Computed values

We ran HSE06 ΔSCF on r2SCAN+rVV10 geometries on a surface Si atom (bonded to 3 Si, and to Zn of the adsorbate; 0.2 Å below the adsorbate-free surface's top heavy atom) beside reacted ZnMe2 (split into CH3Zn (on Si) and CH3 (on Si)) on bare Si(100), with buckled dimers (p(2×2)) (coverage 0.85 per nm²) (remark: its lab check passed, but had no case like this; other products may be lower) and found that its silicon 2p3/2 ionisation energy referred to the adsorbate-free surface's vacuum level after calibration against a single measured line is 103.94 eV and its Si 2p3/2 relative binding energy (substrate line set to zero) is -0.35 eV. We ran r2SCAN ΔSCF on r2SCAN+rVV10 geometries on a surface Si atom (bonded to O and 2 C, and to C of the adsorbate; 1.4 Å below the adsorbate-free surface's top heavy atom) beside reacted 3-hexyne (turned into C7H13 (with CH3 from the slab, on Si)) on SiO2(101) (α-cristobalite, OSiMe3: 2.4 nm⁻², OH: 2.4 nm⁻²) (adsorption density 0.61 nm⁻²) (remark: its lab check passed, but had no case like this; one of several forms of this termination; other products may be lower) and found that its silicon 2p3/2 ionisation energy referred to the adsorbate-free surface's vacuum level after calibration against a single measured line is 105.41 eV, its Si 2p3/2 relative binding energy (substrate line set to zero) is -2.43 eV, its Si 2p3/2 CLS in the initial-state approximation, relative to the substrate peak is -1.87 eV and its final-state component of the Si 2p3/2 CLS (referenced to the substrate line) is -0.56 eV. We ran RPBE ΔSCF on r2SCAN+rVV10 geometries on a surface Si atom (bonded to 3 Co, and to C of the adsorbate; 0.2 Å above the adsorbate-free surface's top heavy atom) beside intact adsorbed CF on CoSi2(111) without adsorbates, its outer trilayer consisting of one Co plane between two Si planes (adsorption density 0.91 nm⁻²) (remark: its lab check passed, but had no case like this; at best metastable, as a reacted form is lower; a bond of the surface opens) and found that its Si 2p3/2 binding energy (referenced to the Fermi level, calibrated to one measured line) is 99.19 eV and its Si 2p3/2 relative binding energy (substrate line set to zero) is -0.30 eV. When a surface Si atom (bonded to 2 Si and 4 Ti; 0.1 Å below the surface's top heavy atom; one of 16 alike) of bare (001) surface of C54-TiSi2 is calculated with r2SCAN ΔSCF on r2SCAN+rVV10 geometries (remark: its lab check passed, but had no case like this; the thin slab distorts; the surface is metastable, as it has a lower form), the Si 2p3/2 binding energy (referenced to the Fermi level, calibrated to one measured line) is 99.04 eV, the Si 2p3/2 relative binding energy (substrate line set to zero) is 0.07 eV, the Si 2p3/2 CLS in the initial-state approximation, relative to the substrate peak is 0.28 eV and the final-state component of the Si 2p3/2 CLS (referenced to the substrate line) is -0.21 eV. When a Si atom (bonded to 3 H, and to O of the surface) of intact adsorbed SiH4 on HfO2(-111) (monoclinic, hydroxylated, 2.3 terminal OH nm⁻² + 2.3 bridging OH nm⁻²) (adsorption density 0.76 nm⁻²) is calculated with HSE06 ΔSCF on r2SCAN+rVV10 geometries (remark: its lab check passed, but had no case like this), the silicon 2p3/2 ionisation energy referred to the adsorbate-free surface's vacuum level after calibration against a single measured line is 106.06 eV. When a Si atom (bonded to N and 3 C) of gaseous aminotrimethylsilane (SiMe3(NH2)) (single molecule in vacuum) is calculated with HSE06 ΔSCF on r2SCAN+rVV10 geometries, the Si 2p3/2 CEBE (vs. vacuum, calibrated to one measured line) is 106.06 eV and the XPS chemical shift of Si 2p3/2 vs. Si bonded to 4 H in SiH4(g) is -1.04 eV. We ran r2SCAN ΔSCF on r2SCAN+rVV10 geometries on a Si atom (in H6NSi3; bonded to 2 H and N, and to O of the surface; one of 2 alike) of reacted trisilylamine (split into H6NSi3 (on Mo and O) and 3 × H (on Mo)) on Mo(110)-(2×1) with 0.5 ML of O in threefold hollow sites (adsorption density 0.89 nm⁻²) (remark: its lab check passed, but had no case like this; other products may be lower) and found that its Si 2p3/2 binding energy (referenced to the Fermi level, calibrated to one measured line) is 101.64 eV. When a Si atom (bonded to 3 H and Si; one of 2 alike) of gaseous trisilane (Si3H8) (isolated molecule) is calculated with HSE06 ΔSCF on r2SCAN+rVV10 geometries, the Si 2p3/2 CEBE (vs. vacuum, calibrated to one measured line) is 106.46 eV and the XPS chemical shift of Si 2p3/2 vs. Si bonded to 4 H in SiH4(g) is -0.64 eV. We ran PBEsol ΔSCF on r2SCAN+rVV10 geometries on a surface Si atom (bonded to 4 Ni and Si, and to O of the adsorbate; 0.1 Å above the adsorbate-free surface's top heavy atom) beside reacted SOCl2 (split into OS (on Ni and Si) and 2 × Cl (on Si)) on clean (010) face of orthorhombic NiSi (Pnma, shortest axis b) (adsorption density 0.89 nm⁻²) (remark: its lab check passed, but had no case like this; the thin slab distorts; the surface is metastable, as it has a lower form; other products may be lower) and found that its Si 2p3/2 binding energy (referenced to the Fermi level, calibrated to one measured line) is 99.89 eV and its Si 2p3/2 relative binding energy (substrate line set to zero) is 0.12 eV. We ran PBEsol ΔSCF on r2SCAN+rVV10 geometries on a Si atom (in C3H10NSi; bonded to N and 3 C) of reacted SiMe3(NHSiMe3) (split into C3H9Si (on O) and C3H10NSi (on Zr)) on bare monoclinic ZrO2(-111) (coverage 0.75 per nm²) (remark: its lab check passed, but had no case like this; other products may be lower) and found that its silicon 2p3/2 ionisation energy referred to the adsorbate-free surface's vacuum level after calibration against a single measured line is 105.24 eV. When a surface Si atom (bonded to 3 N, and to N of the adsorbate; 0.3 Å below the adsorbate-free surface's top heavy atom) beside intact adsorbed NH3 on bare β-Si3N4 (0001) surface (adsorption density 0.67 nm⁻²) is calculated with HSE06 ΔSCF on r2SCAN+rVV10 geometries (remark: its lab check passed, but had no case like this; the surface is metastable, as it has a lower form), the silicon 2p3/2 ionisation energy referred to the adsorbate-free surface's vacuum level after calibration against a single measured line is 106.96 eV and the Si 2p3/2 relative binding energy (substrate line set to zero) is 0.15 eV. When a Si atom (bonded to N and 3 C; one of 4 alike) of gaseous bis(bis(trimethylsilyl)amido)germanium (Ge(hmds)2) (isolated molecule) is calculated with HSE06 ΔSCF on r2SCAN+rVV10 geometries, the Si 2p3/2 CEBE (vs. vacuum, calibrated to one measured line) is 105.73 eV and the XPS chemical shift of Si 2p3/2 vs. Si bonded to 4 H in SiH4(g) is -1.37 eV.